DFT results

crystal  space group  method  remark  magnetic moment [μB per atom]
KCoPt<sub>2</sub>O<sub>6</sub>  P-31m  r2SCAN+U  -  0.00
FeO  Immm  r2SCAN+U  the magnetic order is undecided  0.00
ordered ScSe<sub>0.5</sub>S<sub>0.5</sub>  R3m  r²SCAN  -  0.00
V<sub>6</sub>Pd<sub>2</sub>Au<sub>7</sub>N<sub>3</sub>  P-3m1  r²SCAN  the magnetic order is undecided  0.00